Q: What does HSE06 ΔSCF on r2SCAN geometries give for the O atom (of those within 4 Å) whose 1s level changes most at an O vacancy holding one H (charge +1) in amorphous InGaZnO4 cooled from the melt at 3 K/ps (remark: not checked against measurements; a learned potential made the glass; without the cell's charged background, about 0.2 eV higher per unit of positive charge; some sites include a lasting rearrangement of the glass)?
A: The mean shift in O 1s core-electron binding energy (ΔCEBE) across 21 sites, measured from the oxygen average in the defect-free film is -0.07 eV, the lowest O 1s core-level shift among 21 sites, relative to the mean O 1s binding energy of the defect-free film is -1.25 eV, the O 1s core-level binding energy shift relative to the O average in the defect-free film (maximum over 21 sites) is 0.93 eV, the mean O 1s binding-energy shift of the 3 sites coordinated by 2 In and 1 Ga, referenced to the mean for O in the defect-free film is -0.25 eV and the mean O 1s binding-energy shift of the 3 sites coordinated by 1 In and 2 Ga, referenced to the mean for O in the defect-free film is 0.53 eV.